First-principles data

optB86b-vdW run on ThB6 (thorium hexaboride) [Pm-3m] finished: electronic density of states near the Fermi level (within about 0.2 eV) = 0.232 states/eV per atom
PBE+D3(BJ) run on Bi2Te3 (bismuth telluride) [R-3m], ε_biax = +1.6% in the (0001) plane finished: length of lattice vector a = 4.463 Å, c-axis length = 29.70 Å, calculated density = 7.785 g/cm^3, mean nearest-neighbour distance = 3.118 Å, shortest center-to-vertex distance in the Te coordination polyhedron = 3.084 Å, distance from Te to its farthest first-shell neighbor = 3.256 Å [experiment: unstrained Bi2Te3 (tellurobismuthite, R-3m): density 7.815 g/cm³; unstrained Bi2Te3 (tetradymite, R-3m): a = 4.383, c = 30.487 Å (298 K)]
MACE-MPA-0 (machine-learned potential) run on Sc2LuLaO6 [P-3m1] finished: bulk elastic modulus = 144 GPa
PBEsol run on perovskite potassium nickel trifluoride [Pm-3m] (remark: not the ground state) finished: mean atomic volume = 12.8 Å3/atom
SevenNet-l3i5 (machine-learned potential) run on AgAu2Sb [P-6m2] finished: mean atomic volume = 20.2 Å3/atom
PBE run on FeLiI4, 2D form finished: largest atomic spin magnetic moment = 3.234 μB
HSE06 run on GaInSbAs [R3m] finished: calculated Eg = 0.00 eV
r2SCAN run on HfSn3S8 [R-3m] finished: calculated minimum direct band gap = 1.111 eV
PW91 run on PbSn2Si [Pmm2], lattice fixed to that of Sn2GeSi finished: calculated Eg = 0.00 eV
PBE run on Bi2ScBO6 [R3] finished: calculated density = 6.568 g/cm^3, mean nearest-neighbour distance = 1.821 Å, length of lattice vector a = 5.401 Å, c-axis length = 17.11 Å, avg. NN distance at the B site (6 neighbors) = 2.265 Å
PBE run on Sn2PbBaO6 [Pmm2] finished: length of lattice vector a = 4.176 Å, unit-cell parameter b = 8.329 Å, c-axis length = 4.175 Å, calculated density = 7.752 g/cm^3, mean nearest-neighbour distance = 2.207 Å, shortest center-to-vertex distance in the Ba coordination polyhedron = 2.904 Å
PBE run on SnK4S4 [P-43m] finished: bulk elastic modulus = 16 GPa